Computed values

r2SCAN+U+rVV10 run on MoOF (C2/m, monoclinic) finished: exfoliation energy = 26.5 meV/Å², exfoliation energy = 86 meV/atom, exfoliation energy from a better stacking = 31.5 meV/Å², layer ionisation energy = 5.56 eV
r2SCAN+rVV10 run on RuTaS4 (Amm2, orthorhombic) finished: exfoliation energy = 22.3 meV/Å², exfoliation energy = 68 meV/atom, exfoliation energy from a better stacking = 23.1 meV/Å², layer states at Fermi level = 0.31 per eV per atom, layer work function = 5.19 eV